Simulation summary

Calculations on orthorhombic ordered W0.5Mo0.5Te2 (No. 51) (ε = +1% along [001], all other strain components zero) with rVV10 yield a lowest zone-center optical phonon frequency (negative if imaginary) of 21.18 cm^-1.

With BLYP, we obtain for an isolated sheet of indium(III) bromide a lowest zone-center optical phonon frequency (negative if imaginary) of 43.16 cm^-1.

With SevenNet-0 (machine-learned potential), we obtain for rhombohedral In2GaAlO6 (No. 146) a lowest zone-center optical phonon frequency (negative if imaginary) of 126.6 cm^-1.

Calculations on matlockite-type calcium hydride bromide ((001) biaxial strain, ε = -1%) with r2SCAN+D3(BJ) yield a lowest zone-center optical phonon frequency (negative if imaginary) of 82.31 cm^-1.